Calculated properties

Hg$_{2}$SSe (space group P3m1), +1.2% (0001) biaxial strain
functional: DFT (PBEsol)
volume: 28 Å³ per atom

SnGe$_{7}$ (space group Cm), +2% (001) biaxial strain
functional: DFT (PBEsol)
density of states within about 0.2 eV of the Fermi level: 0.047 states/eV per atom
energy relative to the unstrained cell: 6.815 meV/atom
mean in-plane stress, positive in tension: 2.317 GPa